Calculated properties

compound & space group & system & method & remark & result \\
\hline
cubic Cu & Fm$\bar{3}$m & free-standing (111) slab, 0.41 nm thick,, 2 atomic layers, 300 K, current along [1-21] & PBEsol on rescaled r2SCAN geometries & not checked against measurements & ballistic conductance per width 6.52 G₀/nm; ballistic conductance per cross-sectional area 1.23 ×10¹⁵ S/m²; ratio to the bulk's ballistic conductance per area 1.08; ratio to the bulk's conductivity (at the same constant relaxation time) 1.08 \\
cubic Mo & Im$\bar{3}$m & free-standing (111) slab, 0.46 nm thick,, 5 atomic layers, 300 K, current along [10-1] & PBEsol on rescaled r2SCAN geometries & not checked against measurements; very sensitive to the Fermi level & ballistic conductance per width 1.76 G₀/nm; ballistic conductance per cross-sectional area 0.302 ×10¹⁵ S/m²; ratio to the bulk's ballistic conductance per area 0.244; ratio to the bulk's conductivity (at the same constant relaxation time) 0.0861 \\
cubic AlNi & Pm$\bar{3}$m & free-standing (100) slab, 1.29 nm thick,, 9 atomic layers, both faces Al-terminated, with 6.1 H atoms/nm² adsorbed in an ordered layer on the top face, 300 K, current along [010] & PBEsol on rescaled r2SCAN geometries & not checked against measurements & ballistic conductance per width 14.1 G₀/nm; ballistic conductance per cross-sectional area 0.846 ×10¹⁵ S/m²; ratio to the bulk's ballistic conductance per area 0.850; ratio to the bulk's conductivity (at the same constant relaxation time) 0.749; ratio to the clean film's ballistic conductance (along the same crystal direction) 0.884 \\
hexagonal MoP & P$\bar{6}$m2 & free-standing (0001) slab, 1.11 nm thick,, 7 atomic layers, both faces Mo-terminated, with 5.5 F atoms/nm² adsorbed in an ordered layer on the top face, 300 K, current along [11-20] & DFT-r2SCAN & not checked against measurements; magnetic here, unlike the bulk, perhaps spuriously; functionals differ widely on its moments & ballistic conductance per width (Fermi level shifted by -0.2 eV) 8.65 G₀/nm; ballistic conductance per width (Fermi level shifted by -0.1 eV) 7.88 G₀/nm; ballistic conductance per width (Fermi level shifted by +0.1 eV) 6.41 G₀/nm; ballistic conductance per width (Fermi level shifted by +0.2 eV) 6.68 G₀/nm \\
cubic Rh & Fm$\bar{3}$m & free-standing (111) slab, 0.22 nm thick,, 1 atomic layer, 300 K, current along [10-1] & DFT-r2SCAN & not checked against measurements; magnetic here, unlike the bulk, perhaps spuriously & ballistic conductance per width 9.22 G₀/nm; ballistic conductance per cross-sectional area 3.25 ×10¹⁵ S/m²; ratio to the bulk's ballistic conductance per area 1.41; ratio to the bulk's conductivity (at the same constant relaxation time) 1.48; share of the ballistic conductance in the majority spin channel 30 % \\
Ir & Fm-3m & free-standing 0.27 nm thick (110) film, 2 atomic layers, 300 K, current along [1-10] & PBEsol on rescaled r2SCAN geometries & not checked against measurements & ballistic conductance per width 6.56 G₀/nm; ballistic conductance per cross-sectional area 1.87 ×10¹⁵ S/m²; ratio to the bulk's ballistic conductance per area 0.917; ratio to the bulk's conductivity (at the same constant relaxation time) 0.812 \\
RuAl & Pm-3m & free-standing 1.12 nm thick (111) film, 13 atomic layers, both faces Al-terminated, with 6.5 Cl atoms/nm² adsorbed in an ordered layer on the top face, 300 K, current along [1-21] & DFT-r2SCAN & not checked against measurements & ballistic conductance per width (Fermi level shifted by -0.2 eV) 12.0 G₀/nm; ballistic conductance per width (Fermi level shifted by -0.1 eV) 11.9 G₀/nm; ballistic conductance per width (Fermi level shifted by +0.1 eV) 10.4 G₀/nm; ballistic conductance per width (Fermi level shifted by +0.2 eV) 9.28 G₀/nm \\
orthorhombic NiSi & Pnma & free-standing (100) slab, 1.79 nm thick,, 28 atomic layers, both faces Si-terminated and cut 0.87 Å above the next Ni layer, 300 K, current along [001] & PBEsol on rescaled r2SCAN geometries & not checked against measurements & ballistic conductance per width (Fermi level shifted by -0.2 eV) 7.25 G₀/nm; ballistic conductance per width (Fermi level shifted by -0.1 eV) 8.20 G₀/nm; ballistic conductance per width (Fermi level shifted by +0.1 eV) 8.49 G₀/nm; ballistic conductance per width (Fermi level shifted by +0.2 eV) 7.92 G₀/nm \\
cubic AlIr & Pm$\bar{3}$m & free-standing (110) slab, 0.64 nm thick,, 3 atomic layers, 300 K, current along [001] & DFT-r2SCAN & not checked against measurements & ballistic conductance per width (Fermi level shifted by -0.2 eV) 8.70 G₀/nm; ballistic conductance per width (Fermi level shifted by -0.1 eV) 8.82 G₀/nm; ballistic conductance per width (Fermi level shifted by +0.1 eV) 8.34 G₀/nm; ballistic conductance per width (Fermi level shifted by +0.2 eV) 8.01 G₀/nm \\
cubic CoSi & P2$_1$3 & free-standing (100) slab, 1.1 nm thick,, 20 atomic layers, both faces Co/Si-terminated and cut 0.87 Å above the next Co/Si layer, 300 K, current along the more conductive in-plane <100> axis & PBEsol + non-self-consistent spin-orbit coupling on rescaled r2SCAN geometries & not checked against measurements; functionals differ widely on its moments & ballistic conductance per width 4.98 G₀/nm; ballistic conductance per cross-sectional area 0.352 ×10¹⁵ S/m²; ratio to the bulk's ballistic conductance per area 4.74; ratio to the bulk's conductivity (at the same constant relaxation time) 3.73 \\
NiSi2 & Fm-3m & free-standing 0.72 nm thick (100) film, 5 atomic layers, both faces Si-terminated, 300 K, current along [011] & PBEsol on rescaled r2SCAN geometries & not checked against measurements & ballistic conductance per width 9.21 G₀/nm; ballistic conductance per cross-sectional area 0.993 ×10¹⁵ S/m²; ratio to the bulk's ballistic conductance per area 1.70; ratio to the bulk's conductivity (at the same constant relaxation time) 2.16 \\
Ru & P63/mmc & free-standing 0.64 nm thick (0001) film, 3 atomic layers, with 7.9 Cl atoms/nm² adsorbed in an ordered layer on the top face, 300 K, current along [11-20] & DFT-r2SCAN & not checked against measurements; the adsorbed atoms are so close that they probably repel and overlap & ballistic conductance per width (Fermi level shifted by -0.2 eV) 10.9 G₀/nm; ballistic conductance per width (Fermi level shifted by -0.1 eV) 11.4 G₀/nm; ballistic conductance per width (Fermi level shifted by +0.1 eV) 12.0 G₀/nm; ballistic conductance per width (Fermi level shifted by +0.2 eV) 12.2 G₀/nm \\
cubic RuSi & Pm$\bar{3}$m & free-standing (110) slab, 1.24 nm thick,, 6 atomic layers, 300 K, current along [001] & PBEsol on rescaled r2SCAN geometries & not checked against measurements & ballistic conductance per width (Fermi level shifted by -0.2 eV) 12.7 G₀/nm; ballistic conductance per width (Fermi level shifted by -0.1 eV) 12.5 G₀/nm; ballistic conductance per width (Fermi level shifted by +0.1 eV) 11.7 G₀/nm; ballistic conductance per width (Fermi level shifted by +0.2 eV) 11.2 G₀/nm \\
cubic Al$_3$Sc & Pm$\bar{3}$m & free-standing (100) slab, 0.61 nm thick,, 3 atomic layers, both faces Al-terminated, with 6 H atoms/nm² adsorbed in an ordered layer on the top face, 300 K, current along [010] & PBEsol on rescaled r2SCAN geometries & not checked against measurements & ballistic conductance per width (Fermi level shifted by -0.2 eV) 5.73 G₀/nm; ballistic conductance per width (Fermi level shifted by -0.1 eV) 5.54 G₀/nm; ballistic conductance per width (Fermi level shifted by +0.1 eV) 5.09 G₀/nm; ballistic conductance per width (Fermi level shifted by +0.2 eV) 4.78 G₀/nm \\
orthorhombic Si$_2$Ti & Fddd & free-standing (001) slab, 0.64 nm thick,, with a the shortest axis and c the longest, 3 atomic layers, with 5.1 N atoms/nm² adsorbed in an ordered layer on the top face, 300 K, current along [1-10] & RPBE on rescaled r2SCAN geometries & not checked against measurements & ballistic conductance per width (Fermi level shifted by -0.2 eV) 3.28 G₀/nm; ballistic conductance per width (Fermi level shifted by -0.1 eV) 2.89 G₀/nm; ballistic conductance per width (Fermi level shifted by +0.1 eV) 3.23 G₀/nm; ballistic conductance per width (Fermi level shifted by +0.2 eV) 4.22 G₀/nm \\